Simulation summary

## x = 1.75 composition of a-SiOₓ modeled by Si40O70, reaction Si-Si + HCl → Si-Cl + H-Si of one molecule with one Si-Si bond, at one 2.35 Å bond picked for a low transition state, with the attacked Si bonded to 3 O and 1 Si, and the leaving Si to 3 O and 1 Si at angles of 102°, 103° and 132° to the bond
r2SCAN on r2SCAN+rVV10 geometries results
remark: barely checked against measurements; the glass is a bond-switching model; probably about 0.2 eV too low, to judge by coupled cluster on molecules; the highest of 2 saddles
barrier height ΔE‡ relative to the infinitely separated molecule and glass: 1.23 eV
energy barrier relative to the most stable pre-reaction complex at the bond: 1.31 eV

## anatase TiO2(001) without adsorbates, etch step CF4(g) → CF3 (on 1 O and 1 Ti) + F (on 1 Ti), with the surface's Ti-O parted (CF4 breaking its C-F bond), 1.28 nm² cell
RPBE//r2SCAN+rVV10 results
remark: not checked against measurements; a higher saddle may lie on the way; the saddle covers only a later part of the step; the surface is metastable, as it has a lower form
intrinsic activation energy (relative to the adsorbed reactant): 1.62 eV
energy of the TS referenced to the separated reactants: 1.89 eV
overall activation energy, taken as the largest climb from any state to a later one: 1.89 eV

## amorphous InGaZnO_x (In/Ga/Zn molar ratio 4/1/1), O atom (bonded to 4 In; 2.75 Å from the defect) at interstitial H (charge -1; as a hydroxyl; nearest metals Zn at 2.5 Å, In at 2.5 Å, In at 2.7 Å, In at 2.8 Å and In at 3.0 Å)
DFT (r2SCAN) results
remark: such values missed their lab check; a learned potential made the glass; metals trap two of the electrons, and in HSE06 such forms are almost never as stable as charge +1; includes a lasting rearrangement of the glass
¹⁷O NMR quadrupolar coupling parameter C_Q: -1.53 MHz
η_Q: 0.85

## amorphous-phase GeSe2, one Ne atom, at one cell's bottleneck, in a ring of 10 Ge and 10 Se atoms, centred 2.53 Å from the nearest atom of the undisturbed glass, closest contact Ne to Se 2.77 Å, at the transition state
r2SCAN+rVV10 results
remark: a learned potential made the glass; the top is approximate, as no saddle converged
harmonic wavenumber ν̃ of the highest-frequency guest mode in a rigid glass matrix: 190 cm-1
harmonic wavenumber ν̃ of the 2nd highest guest mode in a rigid glass matrix: 140 cm-1

## 2H-MoS2 (P63/mmc) containing 2.3×10²¹ cm⁻³ substitutional O_S defects (6.25% of S sites), bulk layered crystal, periodic array of neutral dopants, at the undoped r2SCAN+rVV10 lattice, no spin-orbit coupling
r2SCAN on r2SCAN+rVV10 geometries results
remark: not checked against measurements
electron–dopant scattering potential (rms matrix element × cell volume) for states 1.14 Å⁻¹ apart and 0.02 eV from the band edge: 14 eV Å³

## amorphous In-Zn oxide (In:Zn = 1:3), Zn atom (bonded to 4 O; 2.48 Å from the defect) at interstitial H (charge -1; as a hydroxyl; nearest metals Zn at 2.5 Å, In at 2.5 Å, Zn at 2.6 Å, In at 2.7 Å and Zn at 2.7 Å)
HSE06 on r2SCAN geometries results
remark: such values missed their lab check; a learned potential made the glass; it may ionize in a larger cell; metals trap two of the electrons, and in HSE06 such forms are almost never as stable as charge +1
C_Q (e²qQ/h) of ⁶⁷Zn: -29.9 MHz

## amorphous In-Zn oxide (In:Zn = 5:1), In atom (neighbours O at 2.04, 2.10, 2.12, 2.13 and 2.15 Å; nearest metal In at 3.19 Å; 2.6 Å from the defect) at interstitial H (charge +1; as a hydroxyl; nearest metals In at 2.6 Å, In at 2.8 Å, In at 2.9 Å, In at 2.9 Å and In at 3.1 Å)
DFT (r2SCAN) results
remark: such values missed their lab check, which had only other elements; a learned potential made the glass
¹¹⁵In quadrupolar coupling constant C_Q: -140 MHz
η_Q: 0.88

## amorphous Ga-Zn oxide (Ga:Zn = 1:2), Zn atom (bonded to 4 O; 3.82 Å from the defect) at an O vacancy (charge 0; the missing O was bonded to 4 Zn; nearest metals Zn at 1.7 Å, Zn at 1.8 Å, Zn at 2.0 Å, Zn at 3.1 Å and Zn at 3.3 Å)
DFT (r2SCAN) results
remark: not checked against measurements; a learned potential made the glass; with the core hole its sign may differ
Zn 1s BE shift (initial state only) vs. mean Zn BE of the defect-free film: -0.12 eV
initial-state Zn 1s core-level shift (CLS) from the same atom's binding energy in the pristine structure: 0.07 eV

## (0001)-oriented β-Si3N4 with 6.0 NH2 and 6.0 NH surface species per nm², band of the N-H stretch of weakly hydrogen-bonded NH2 bonded to Si (one mode per cell) at the reacting site after the step N-H* + HfI4 → N-HfI3* + HI, 1.5 nm² cell
r2SCAN+rVV10 results
remark: not checked against measurements; the product may have lower forms
infrared band strength per cell for out-of-plane polarisation: 28 km/mol

## *H2O + *F → *HF + *OH on Rh(100)
optB88-vdW//rev-vdW-DF2 results
remark: the same calculation in rev-vdW-DF2 missed its lab check; a lower minimum lies just before the saddle; no saddle was found on the path; the top lies below the separated reactants or products
top of the proposed energy profile, referenced to the individually adsorbed reactants: 0.16 eV

## gaseous GeH3(OH), name: hydroxygermane
binary-encounter-Bethe (BEB) theory on G0W0 levels//ωB97X-D3(BJ) results
remark: not checked against measurements
total electron-impact ionization cross section at 12 eV: 0.0490 Å²
total electron-impact ionization cross section at 15 eV: 0.730 Å²
total electron-impact ionization cross section at 20 eV: 2.20 Å²
total electron-impact ionization cross section at 30 eV: 4.37 Å²
total electron-impact ionization cross section at 50 eV: 6.08 Å²
total electron-impact ionization cross section at 70 eV: 6.44 Å²

## α-Al2O3(0001) chlorinated to 5.1 terminal Cl and 5.1 bridging OH per nm², Zr atom (in C6H18N3Zr; bonded to 3 N, and to O and Cl of the surface) of the adsorbed product of the step O-H* + Zr(NMe2)4 → O-Zr(NMe2)3* + HNMe2, coverage 0.73 per nm²
r2SCAN ΔSCF on r2SCAN+rVV10 geometries results
remark: not checked against measurements; the product may have lower forms; less sure for a transition metal in a compound
zirconium 3d5/2 core-level binding energy shift relative to Zr with 4 N neighbours in gaseous Zr(NMe2)4: 3.36 eV
initial-state part of the Zr 3d5/2 shift (relative to Zr bonded to 4 N in gaseous Zr(NMe2)4): 4.16 eV
final-state (screening) part of the Zr 3d5/2 shift (relative to Zr bonded to 4 N in gaseous Zr(NMe2)4): -0.80 eV